Calculations on Zn$_{4}$Hg$_{2}$S$_{3}$Te$_{3}$ in P3m1, trigonal with r2SCAN meta-GGA yield an average volume per atom of 26 Å³/atom.

With PET-OMAD-S (machine-learned potential), we obtain for HfSc$_{2}$MgN$_{4}$ in P2/m, monoclinic (+2% strain applied along the [100] axis) an average volume per atom of 11 Å³/atom.

Calculations on Zn4S2SeTe in P3m1 with r2SCAN meta-GGA yield an average volume per atom of 23 Å³/atom.

Calculations on ZrLiKF$_{6}$ in P312, trigonal with PET-MAD-S 1.6 (machine-learned potential) yield an average volume per atom of 16 Å³/atom.